Calculated properties

[r2SCAN meta-GGA] rubidium-intercalated graphite (RbC₈): mass density = 2.51 g/cm3, energy above the lowest-energy combination of other phases = -23 meV atom⁻¹, atomization energy per atom = 6.91 eV per atom, DOS at EF = 0.20 per eV per atom
[r2SCAN meta-GGA] HfZr₂C₂ [C2/c, monoclinic]: mass density = 8.26 g/cm3, energy above the lowest-energy combination of other phases = 54 meV atom⁻¹, atomization energy per atom = 7.45 eV per atom, DOS at EF = 0.45 per eV per atom
[r2SCAN meta-GGA] MgFeGaO₄ [Imma, orthorhombic]: mass density = 4.80 g/cm3, energy above the lowest-energy combination of other phases = 60 meV atom⁻¹, atomization energy per atom = 5.10 eV per atom
[r2SCAN+rVV10] RbEr₂Cu₃Se₅ [Cmcm, orthorhombic]: mass density = 6.79 g/cm3, energy above the lowest-energy combination of other phases = 1 meV atom⁻¹
[r2SCAN meta-GGA] LiSrP [P6₃/mmc, hexagonal]: mass density = 3.13 g/cm3, energy above the lowest-energy combination of other phases = -69 meV atom⁻¹, atomization energy per atom = 3.41 eV per atom
[r2SCAN meta-GGA] Ba₃ZnO₄ [R3̄c, rhombohedral]: mass density = 6.03 g/cm3, energy above the lowest-energy combination of other phases = 27 meV atom⁻¹, atomization energy per atom = 4.87 eV per atom
[r2SCAN meta-GGA] ordered MgSe₀.₅S₀.₅ [P4̄m2, tetragonal]: mass density = 2.72 g/cm3, energy above the lowest-energy combination of other phases = 25 meV atom⁻¹, atomization energy per atom = 3.77 eV per atom
[B3LYP] La₇Ag₈ScO₁₆ [R3̄m, rhombohedral]: mass density = 5.74 g/cm3, energy above the lowest-energy combination of other phases = 33 meV atom⁻¹
[r2SCAN+rVV10] Cu₂Ga₂SeS₃ [C2, monoclinic]: mass density = 4.80 g/cm3, energy above the lowest-energy combination of other phases = 5 meV atom⁻¹, atomization energy per atom = 3.95 eV per atom
[r2SCAN+U] Ca2FeTeO6 [P21/c]: mass density = 4.99 g/cm3, energy above the lowest-energy combination of other phases = 31 meV atom⁻¹
[DFT (PBEsol)] BaSrMgWO₆ [F4̄3m, cubic]: mass density = 6.90 g/cm3, energy above the lowest-energy combination of other phases = 11 meV atom⁻¹
[DFT (PBEsol)] La₃AlGe [Pmc2₁, orthorhombic]: mass density = 6.03 g/cm3, energy above the lowest-energy combination of other phases = 43 meV atom⁻¹, DOS at EF = 0.65 per eV per atom
[r2SCAN meta-GGA] Tb4PTe3 [Cmmm]: mass density = 7.81 g/cm3, energy above the lowest-energy combination of other phases = 13 meV atom⁻¹, DOS at EF = 0.39 per eV per atom
[r2SCAN+rVV10] AgAlGeSe₄ [I4̄, tetragonal]: mass density = 5.00 g/cm3, energy above the lowest-energy combination of other phases = -10 meV atom⁻¹, atomization energy per atom = 3.65 eV per atom
[r2SCAN meta-GGA] Ca₂PO₃N [Pnma, orthorhombic]: mass density = 3.34 g/cm3, energy above the lowest-energy combination of other phases = -12 meV atom⁻¹, atomization energy per atom = 5.62 eV per atom
[r2SCAN+rVV10] Ga₂GeSe [I4̄2d, tetragonal]: mass density = 5.15 g/cm3, energy above the lowest-energy combination of other phases = -1 meV atom⁻¹, atomization energy per atom = 3.55 eV per atom
[r2SCAN meta-GGA] AgPtTeO₆ [C2/c, monoclinic]: mass density = 7.73 g/cm3, energy above the lowest-energy combination of other phases = -11 meV atom⁻¹, atomization energy per atom = 3.80 eV per atom
[r2SCAN meta-GGA] Hg16Cd15TcO16Se16 [P1]: mass density = 7.82 g/cm3, atomization energy per atom = 2.41 eV per atom
[r2SCAN+rVV10] CrVO4-type InPO₄ [Cmcm, orthorhombic]: mass density = 4.85 g/cm3, energy above the lowest-energy combination of other phases = -70 meV atom⁻¹, atomization energy per atom = 5.21 eV per atom [measured: density = 4.9 g/cm³]
[r2SCAN meta-GGA] TiWNi₆ [P4/mmm, tetragonal]: mass density = 10.44 g/cm3, energy above the lowest-energy combination of other phases = 145 meV atom⁻¹, atomization energy per atom = 5.19 eV per atom, DOS at EF = 0.98 per eV per atom
[r2SCAN meta-GGA] Ba₃SrTa₂O₉ [P3̄m1, trigonal]: mass density = 7.16 g/cm3, energy above the lowest-energy combination of other phases = -18 meV atom⁻¹, atomization energy per atom = 6.57 eV per atom
[r2SCAN meta-GGA] MgAl2GeN4 [I-42m]: mass density = 3.89 g/cm3, energy above the lowest-energy combination of other phases = 38 meV atom⁻¹, atomization energy per atom = 5.14 eV per atom
[r2SCAN meta-GGA] Ca₂Ti₃O₈ [C2/m, monoclinic]: mass density = 3.66 g/cm3, energy above the lowest-energy combination of other phases = 9 meV atom⁻¹, atomization energy per atom = 6.56 eV per atom
[PBE0] Zn7NiHf8F48 [R-3]: mass density = 4.54 g/cm3, energy above the lowest-energy combination of other phases = 0 meV atom⁻¹
[r2SCANh] Ca₈Ge₇SiO₂₄ [P1̄, triclinic]: mass density = 5.10 g/cm3, energy above the lowest-energy combination of other phases = 86 meV atom⁻¹
[r2SCAN meta-GGA] Ti₃NiAl₂C [R3m, rhombohedral], spin polarisation off: mass density = 4.77 g/cm3, atomization energy per atom = 5.49 eV per atom, DOS at EF = 0.647 per eV per atom
[r2SCAN+U] Ti₈O₁₃ [R3̄, rhombohedral]: mass density = 3.88 g/cm3, energy above the lowest-energy combination of other phases = 36 meV atom⁻¹
[HSEsol] Rb₁₆K₇TlRh₈Cl₄₈ [P3̄m1, trigonal]: mass density = 2.81 g/cm3, energy above the lowest-energy combination of other phases = 5 meV atom⁻¹
[r2SCAN meta-GGA] ordered MnGa₀.₅Al₀.₅ [Pmmm, orthorhombic]: mass density = 6.12 g/cm3, energy above the lowest-energy combination of other phases = -2 meV atom⁻¹, atomization energy per atom = 3.51 eV per atom, DOS at EF = 0.33 per eV per atom
[r2SCAN meta-GGA] TiV₂B₆ [P6/mmm, hexagonal]: mass density = 4.95 g/cm3, atomization energy per atom = 6.57 eV per atom, DOS at EF = 0.317 per eV per atom
[r2SCAN meta-GGA] NbSiO4 [I41/a]: mass density = 5.42 g/cm3, energy above the lowest-energy combination of other phases = 118 meV atom⁻¹, atomization energy per atom = 6.53 eV per atom
[r2SCAN+U] HfV₃O₉ [Cc, monoclinic]: mass density = 3.61 g/cm3, energy above the lowest-energy combination of other phases = 51 meV atom⁻¹